First-principles data

crystal  space group  system  method  remark  result
the aqueous equilibrium [Hf(C2H4NO2)(OH)5]²⁻ + C2H5NO2 ⇌ [Hf(C2H4NO2)2(OH)4]²⁻ + H2O  -  ligand, in any protonation state: glycinate  LC-ωPBE-D3(BJ)/SMD//B3LYP-D4 with no outer waters  not checked against measurements, and ωB97M-V/SMD's mean absolute error on binding constants is 9.3 log units  log10 of the equilibrium constant at 25 °C 3.3
Au on Cu's site in amorphous Cu50Zr50  -  mean over sites  r2SCAN meta-GGA  not checked against measurements; a learned potential made the glass  substitution energy (against bulk Au and bulk Cu) -0.72 eV
amorphous In-Ga-Zn oxide (In:Ga:Zn = 2:3:1)  -  Ga atom (with a share of the trapped electrons; neighbours O at 1.85, 1.85 and 1.94 Å; nearest metal In at 2.70 Å; 1.68 Å from the defect) at an O vacancy with one H 2.5 Å away (charge -1; as H on metal; the missing O was bonded to 2 In, 1 Ga and 1 Zn; the metals nearest to the vacant site are In at 1.6 Å, Ga at 1.7 Å, Zn at 2.3 Å, In at 2.6 Å and In at 3.5 Å)  r2SCAN ΔSCF  not checked against measurements; a learned potential made the glass; metals trap two of the electrons, and in HSE06 such forms are almost never as stable as charge +1; without the cell's charged background, about 0.2 eV higher per unit of positive charge  core-level Ga 2p binding-energy shift (relative to its element's mean in the defect-free film) -0.84 eV
additional aluminum atom in the amorphous HfAl2O5 matrix  -  charge state +3, averaged over cells  PBEsol on r2SCAN geometries  not checked against measurements; a learned potential made the glass; a saddle is unconfirmed; may be too low, as a lower state was found; a lower path may be missing; the glass settles at the lowest site, which raises the barrier  barrier to migrate 10 Å from its lowest site 3.78 eV
amorphous oxide of In and Zn in the atomic ratio 2:1  -  In atom (bonded to 6 O; 2.64 Å from the defect) at interstitial H (charge +1; as a hydroxyl; nearest metals Zn at 2.4 Å, In at 2.6 Å, Zn at 2.8 Å, In at 2.9 Å and In at 2.9 Å)  r2SCAN meta-GGA  such values missed their lab check, which had only other elements; a learned potential made the glass  quadrupole coupling C_Q of ¹¹⁵In -166 MHz; field-gradient asymmetry η 0.84
elementary step IrO(CH2CHCHCH2)* + * → Ir(CH2CHCHCH2)* + O* on Ir(100)  -  -  rev-vdW-DF2  -  Ir-O distance in the transition state (breaking bond) 2.68 Å; magnitude of the transition state's imaginary frequency (rigid slab) 143 cm-1; net Bader charge on the adsorbate in the transition state -0.85 e; zero-point correction to the forward barrier -0.03 eV
HfSiO4  I41/amd  Ti on Hf's site next to a vacancy of Hf, charge -2  r2SCAN meta-GGA  such values missed their lab check  initial-state O 1s binding-energy shift from the perfect crystal (one atom 1.2 Å from the defect's centre) -0.49 eV; initial-state O 1s binding-energy shift from the perfect crystal (one atom 1.9 Å from the defect's centre) 1.47 eV; initial-state O 1s binding-energy shift from the perfect crystal (mean over 2 atoms 2.6 Å from the defect's centre, the lower in value of 2 sorts there) -0.47 eV; initial-state O 1s binding-energy shift from the perfect crystal (one atom 2.6 Å from the defect's centre, the higher in value of 2 sorts there) -0.22 eV; initial-state O 1s binding-energy shift from the perfect crystal (one atom 2.8 Å from the defect's centre, the lower in value of 2 sorts there) -1.96 eV; initial-state O 1s binding-energy shift from the perfect crystal (one atom 2.8 Å from the defect's centre, the higher in value of 2 sorts there) -1.75 eV
V_As defect in the vicinity of the interface between Al2O3 and the Ga-terminated (001) surface of GaAs  -  distance into GaAs from interface 1: 1.7 Å (upper cation-terminated (001) face of GaAs, Al2O3 overlayer)  HSE06 hybrid DFT  one site in one model; a metastable level; the defect moves or rebonds away from this site; this method missed its lab check  transition level above valence band of GaAs (-2/-3) 0.60 eV